- InGaBr4 (Pnna): r2SCAN+rVV10 E_f -0.9 eV atom⁻¹
- monoclinic ClO4Ta (Cc): r2SCAN+rVV10 volume per atom 14 Å³/atom